Calculated properties

DFT (r2SCAN) run on Sr4Ti3Nb2O15 in R-3m finished: volume = 12.6 Å³ per atom
DFT (r2SCAN) run on WAlCN in P63mc finished: bulk modulus = 324 GPa
DFT (r2SCAN) run on CuSi₁₇As₃ in Pm, no. 6, nonmagnetic calculation finished: formation energy = 0.04 eV per atom
DFT (r2SCAN) run on Zn₉In(CN₂)₁₀ in P1, no. 1 finished: volume = 13.2 Å³ per atom